Simulation summary

Task: estimate the DFT (PBEsol) result for CoIrPt4 in C2/m, monoclinic.
Answer: density of states within about 0.4 eV of the Fermi level 1.275 states/eV per atom, spin polarisation near the Fermi level -19.85 %, highest zone-centre vibration of the computed cell 211.8 cm⁻¹, largest spin moment on one atom 2.008 μB and energy of mixing from IrPt2 and CoPt2 in the Immm structure -8.764 meV/atom

Q: What does PBEsol+SOC give for MnCdZnO3 in P-3m1, trigonal (at the lattice parameters of MgCdZnO3)?
A: The density of states within about 0.4 eV of the Fermi level is 0.250 states/eV per atom, the largest spin moment on one atom is 4.372 μB and the largest orbital moment on one atom, in size is 0.001 μB.